{"formula": "Ga₅Rh₂", "sg": "No. 2", "case": "neutral Rh-on-Ga antisite (Rh(Ga)) (12-fold site), 28-atom simulation cell, Ga-rich chemical potentials", "xc": "PET-MAD-S 1.6 (machine-learned potential)", "formation energy [eV]": 1.5}
{"formula": "Ti3NbGe8", "sg": "C222", "case": "neutral Ge vacancy (next to 5 Ge, 1 Nb and 4 Ti), 24-atom cell, from the pure elements", "xc": "rev-vdW-DF2", "remark": "doubtful: it includes the strain energy of another functional's geometry", "formation energy [eV]": 1.4}
{"formula": "SnGe₄O₉", "sg": "No. 5", "case": "neutral native Sn interstitial (Snᵢ), 28-atom host supercell, chemical potentials taken from the elemental phases", "xc": "HSE06", "remark": "doubtful: it includes the strain energy of another functional's geometry", "formation energy [eV]": 1.6}
{"formula": "Cu₄TiHf₂Si₄", "sg": "No. 12", "case": "neutral vacant Cu site (Va(Cu)), 33-atom host supercell, chemical potentials taken from the elemental phases", "xc": "PBEsol", "formation energy [eV]": 0.7}
{"formula": "Al₃Au₂RhZrHf₂", "sg": "No. 38", "case": "neutral interstitial H (Hᵢ), 36-atom host supercell, chemical potentials taken from the elemental phases", "xc": "PET-OMat-S (machine-learned potential)", "formation energy [eV]": 0.1}
{"formula": "TiAgF6", "sg": "P-1", "case": "neutral Cu interstitial, 32-atom cell, from the pure elements", "xc": "SevenNet-0 (machine-learned potential)", "formation energy [eV]": -2.5}
{"formula": "BaLaPt8B2", "sg": "P6/mmm", "case": "neutral C interstitial, 36-atom cell, from the pure elements", "xc": "SevenNet-0 (machine-learned potential)", "formation energy [eV]": 2.3}
{"formula": "Al₈CoRu₇", "sg": "No. 65", "case": "neutral Co-on-Ru antisite (Co(Ru)) (site 1 of 4), 32-atom host supercell, chemical potentials taken from the elemental phases", "xc": "r2SCAN+rVV10", "formation energy [eV]": 0.3}
{"formula": "Zr3NbC2N2", "sg": "R-3m", "case": "neutral Zr vacancy (next to 3 C and 3 N), 32-atom cell, from the pure elements", "xc": "vdW-DF2", "remark": "doubtful: it includes the strain energy of another functional's geometry", "formation energy [eV]": 3.2}
{"formula": "Sc₅Si₂Te", "sg": "No. 69", "case": "neutral Te-on-Sc antisite (Te(Sc)) (9-fold site), 32-atom host supercell, chemical potentials taken from the elemental phases", "xc": "PBEsol", "formation energy [eV]": 0.5}
{"formula": "Ga₂CuV", "sg": "No. 123", "case": "neutral vacant Ga site (Va(Ga)), 32-atom host supercell, chemical potentials taken from the elemental phases", "xc": "r2SCAN", "remark": "doubtful", "formation energy [eV]": 1.7}
{"formula": "Mg3Zr", "sg": "P4/mmm", "case": "neutral H interstitial, 32-atom cell, Zr-rich", "xc": "MS2", "remark": "doubtful: it includes the strain energy of another functional's geometry", "formation energy [eV]": -0.8}
{"formula": "Mo₃WP₆As₂", "sg": "No. 8", "case": "neutral Mo-on-P antisite (Mo(P)) (site 3 of 6), 36-atom host supercell, chemical potentials taken from the elemental phases", "xc": "r2SCAN+SOC", "remark": "doubtful: it includes the strain energy of another functional's geometry", "formation energy [eV]": 2.7}
{"formula": "Mo₂V", "sg": "No. 63", "case": "neutral vacant vanadium site (Va(V)), 36-atom simulation cell, Mo-rich chemical potentials", "xc": "MACE-MPA-0 (machine-learned potential)", "formation energy [eV]": 3.2}
{"formula": "KInH", "sg": "R-3m", "case": "neutral Kr interstitial, 24-atom cell, from the pure elements", "xc": "r2SCAN", "formation energy [eV]": 0.4}
{"formula": "GaCo₇", "sg": "No. 225", "case": "neutral vacant Co site (Va(Co)) (next to 12 Co), 32-atom simulation cell, Ga-rich chemical potentials", "xc": "PBEsol", "formation energy [eV]": 2.2}